- Y3Co7Si2 in C2/m, Al substituting for Si, 1 in 6: DFT (PBEsol) (remark: doubtful: it relaxed to a cell whose proportions differ from the given one's by over 8%) DOS within ~0.4 eV of EF 1.037 states/eV per atom, spin polarization near the Fermi level -22.06 %, net spin magnetisation per cell 7.514 μ_B, largest local magnetic moment (spin contribution) 1.134 μ_B
- WMoIrRh in Pmmm: DFT (PBEsol) DOS within ~0.4 eV of EF 0.564 states/eV per atom
- D022 VPt3 in I4/mmm, Si substituting for V, 1 in 8: r2SCAN meta-GGA (remark: doubtful) DOS within ~0.4 eV of EF 0.833 states/eV per atom, spin polarization near the Fermi level 24.14 %, net spin magnetisation per cell 5.809 μ_B, largest local magnetic moment (spin contribution) 1.384 μ_B
- La3CSb in P6_3/mmc, Bi replacing Sb (BiSb), 1/6 substitution: HSE06 hybrid DFT DOS within ~0.4 eV of EF 0.705 states/eV per atom